First-principles data

Within r2SCAN + SOC, CB electrons in CsZn2(BO3)Cl2 in R32 is found to have a Seebeck coefficient (1e+18 cm⁻³ doping, 900 K) of -545 μV/K, a Seebeck coefficient (1e+19 cm⁻³ doping, 900 K) of -348 μV/K and a Seebeck coefficient (1e+20 cm⁻³ doping, 900 K) of -163 μV/K. Hole carriers in Pb3Zr2TiO9 in Cm was studied in HSE06 + SOC, where its maximum power factor divided by relaxation time at 300 K equals 11 ×10¹⁰ W/(m K² s), its maximum power factor divided by relaxation time at 600 K equals 27 ×10¹⁰ W/(m K² s) and its maximum power factor divided by relaxation time at 900 K equals 40 ×10¹⁰ W/(m K² s).